We ran PBEsol on a Zn substitutional on Pd (Zn(Pd)) in SrPd4In6 intermetallic [I-42m] (1 in 12) and found that its density of states within about 0.4 eV of the Fermi level is 0.404 states/eV per atom.